formula; symmetry; theory; magnetization [T]; spin polarization at EF [%]
Bi2 Fe1 La4; I4/mmm, No. 139; r2SCAN+rVV10; 0.011; 0.0
Eu2 Mo1 O6 Sc1; P21/c, No. 14; r2SCAN+U; 1.37; 100